Calculated properties

Crystal  Case  Functional  Remark  Result
amorphous indium gallium zinc oxide with an atomic ratio of In:Ga:Zn = 4:2:3  In atom (neighbours O at 2.10, 2.11, 2.13, 2.24 and 2.25 Å; nearest metal Zn at 3.06 Å; 2.46 Å from the defect) at an O vacancy (charge +1; the missing O was bonded to 1 In, 1 Ga and 1 Zn; nearest metals Ga at 1.9 Å, Zn at 2.4 Å, In at 2.5 Å, Zn at 2.9 Å and In at 3.5 Å)  LAK on r2SCAN geometries  not checked against measurements; a learned potential made the glass; it may ionize in a larger cell; the isotropic part lacks core polarization; this form is never the stable one in HSE06  isotropic hyperfine constant A$_{iso}$ of ¹¹⁵In 92.0 MHz; smallest-magnitude principal value of the ¹¹⁵In hyperfine tensor 88.0 MHz; second-strongest principal hyperfine coupling to the indium-115 nucleus 89.0 MHz; ¹¹⁵In hyperfine coupling tensor principal component (largest in magnitude) 100 MHz
gas-phase dissociative ionization e⁻ + MoCpCl → MoCl + Cp⁺ + 2 e⁻  -  ωB97M-V//ωB97X-D3(BJ)  not checked against measurements  thermodynamic threshold (T = 0 K) 12.15 eV
gas-phase electron-impact dissociative ionization YCl$_{2}$(SH) + e⁻ → Cl⁺ + YCl(SH) + 2e⁻  -  CCSD(T)//ωB97X-D3(BJ)  not checked against measurements  thermodynamic threshold (T = 0 K) 18.26 eV
Si(CH3)2 adsorbed on W(110)  -  rev-vdW-DF2  -  net adsorbate charge (Bader partitioning of the electron density) -0.19 e; Δφ on adsorption at 1.14 nm² per adsorbate -0.48 eV; top harmonic vibrational frequency of the adsorbed species 3021 cm^-1
BF$_{3}$* dissociation to BF$_{2}$* + F* at the (321) surface of molybdenum  -  rev-vdW-DF2  not checked against measurements  reaction energy for separately adsorbed reactants and products -0.55 eV
the reaction SiI3* → SiI2* + I* on Si-terminated NbSi2(10-12)  -  harmonic transition-state theory on optB88-vdW//rev-vdW-DF2  the same calculation in rev-vdW-DF2 missed its lab check on barriers  log10 of the forward rate constant in s⁻¹ at 200 °C 11.8; log10 of the forward rate constant in s⁻¹ at 300 °C 11.9; log10 of the forward rate constant in s⁻¹ at 400 °C 12.0
amorphous SiO2 with 4.1 OH per nm²  reaction O-H* + HfCl4 → O-HfCl3* + HCl at a full inhibitor layer of butyltrihydroxysilane (bound by Si(nBu)(OH)3 + H* → SiC4H11O2* + H2O; 2.8 per nm²), less one molecule per cell,, 1.45 nm² cell, gas at 10 Pa  transition-state theory on optB88-vdW//r2SCAN+rVV10  not checked against measurements; one patch of a glass that a learned potential made; the slab has a lower form; the top may be a constrained point on the way into the layer; with estimated vibrations  Arrhenius activation energy E$_{a}$ with the adsorbed state as initial state, T = 250 °C 0.59 eV; log10 k$_{fwd}$ (k$_{fwd}$ in s⁻¹, adsorbed reactant) at 250 °C 7.4; log10(k_−1/s⁻¹) for the reverse step at 250 °C 8.6; decadic logarithm of the reaction probability per incident molecule at 250 °C 0.0
4H-silicon carbide  Mn$_{\mathrm{Si}}$ center, at the k site of Si, total magnetic moment 3 μ_B for q = 0 and 4 μ_B for q = -1  HISS  -  configuration coordinate displacement ΔQ for the 0/-1 transition 0.69 amu^½ Å; largest single-atom relaxation between charge states 0 and -1 0.08 Å
HfCl$_{4}$/TiO$_{2}$-terminated tetragonal SrTiO$_{3}$(001) (clean)  molecularly adsorbed at 0.83 per nm²  rev-vdW-DF2//r2SCAN+rVV10  not checked against measurements; the real surface's reconstruction is left out  adsorption energy, defined as E(adsorbate/surface) − E(surface) − E(free adsorbate) -4.65 eV
antipolar Pbca Hf$_{0.5}$Zr$_{0.5}$O$_{2}$ (201) slab in vacuum (8 cation layers)  indices defined for lattice constants 10.0, 5.2, 5.1 Å, hafnium and zirconium occupying alternate planes, nothing adsorbed  r2SCAN+rVV10  not checked against measurements  layer-averaged bond length for cation layer 1 (layer 1 outermost, both faces averaged) 2.056 Å; layer-averaged bond length for cation layer 2 (layer 1 outermost, both faces averaged) 2.144 Å; layer-averaged bond length for cation layer 3 (layer 1 outermost, both faces averaged) 2.159 Å; layer-averaged bond length for cation layer 4 (layer 1 outermost, both faces averaged) 2.141 Å
monoclinic HfO$_{2}$, space group P21/c, with C substituted on 12.5% of the cation sublattice  zero pressure, one Hf$_{28}$C$_{4}$O$_{64}$ SQS  r2SCAN+rVV10  -  effective coordination number of carbon 3.0; average bond distance of C to its bonded neighbors 1.288 Å; effective coordination number of hafnium 6.3; average bond distance of Hf to its bonded neighbors 2.109 Å; effective coordination number of oxygen 2.8; average bond distance of O to its bonded neighbors 1.949 Å
perovskite modification of BaTiO$_{3}$  (001)-oriented film, in-plane lattice constants fixed to those of SrRuO$_{3}$, space group P4mm  r2SCAN+rVV10  not checked against measurements  average length of the bonds to barium 2.815 Å; d$_{min}$ of Ba bonds 2.770 Å; Ba effective coordination number 11.7; largest barium shift from the ideal position 0.13 Å; average length of the bonds to titanium 1.935 Å; d$_{min}$ of Ti bonds 1.822 Å